First-principles data

## orthorhombic MoNbTaP3 in #38, +2% uniaxial strain along [100], other dimensions held
PET-MAD-S 1.6 (machine-learned potential) results
energy relative to the unstrained cell: 7.140 meV/atom
uniaxial stress, positive in tension: 7.441 GPa

## B1 BaS, +2% uniaxial strain along [001]
PET-MAD-S 1.6 (machine-learned potential) results
energy relative to the unstrained cell: 3.539 meV/atom
uniaxial stress, positive in tension: 1.642 GPa